formula & space group & case & functional & remark & result \\
\hline
Au$_3$Ag & I4/mmm & - & HSE06 & - & density of electronic states g(E) within roughly 0.2 eV on either side of the Fermi level 0.227 states/eV per atom; average Fermi velocity 14.79 10⁵ m/s; G$_{VRH}$ 28.12 GPa; Young's modulus (Voigt–Reuss–Hill average) 78.69 GPa; single-crystal elastic constant C11 151.6 GPa; single-crystal elastic constant C12 121.1 GPa \\
Y$_2$Cd$_3$Si$_2$ & C2/m & on the lattice of Y2Al3Si2 & r²SCAN+rVV10 & - & density of electronic states g(E) within roughly 0.2 eV on either side of the Fermi level 0.422 states/eV per atom \\
Pt$_5$Cu & P-62m & +5.4% shear strain between [0001] and [1-100] & HSE06 & - & density of electronic states g(E) within roughly 0.2 eV on either side of the Fermi level 1.167 states/eV per atom; strain-induced change in total energy 4.258 meV atom⁻¹; shear stress τ 1.541 GPa \\
Ti$_4$SnC$_2$Se & P-6m2 & at 5 GPa & rev-vdW-DF2 & - & density of electronic states g(E) within roughly 0.2 eV on either side of the Fermi level 0.442 states/eV per atom \\
V$_3$Co & P6$_3$/mmc & - & rev-vdW-DF2 & - & density of electronic states g(E) within roughly 0.2 eV on either side of the Fermi level 1.389 states/eV per atom \\
Zr3Se2 & I4/mmm & at 3 GPa & HSE06+D3(BJ) & - & density of electronic states g(E) within roughly 0.2 eV on either side of the Fermi level 0.300 states/eV per atom \\
Ti2Fe2RhPdAl2 & P-4m2 & - & r2SCAN & doubtful & density of electronic states g(E) within roughly 0.2 eV on either side of the Fermi level 0.311 states/eV per atom; spin polarisation near the Fermi level 92.03 % \\
C40 VSi2 & P6222 & +0.5% biaxial strain in the (11-20) plane & PBEsol & - & density of electronic states g(E) within roughly 0.2 eV on either side of the Fermi level 0.595 states/eV per atom; strain-induced change in total energy 0.961 meV atom⁻¹; mean in-plane stress σ$_∥$ (positive = tensile) 2.378 GPa \\